Crystal  Symmetry  Functional  Formation energy referenced to the F4̄3m phases of TiMnCoGe and TiMnCoSn [meV/atom]
Ti2Mn2Co2SnGe  P-4m2  r2SCAN  19.87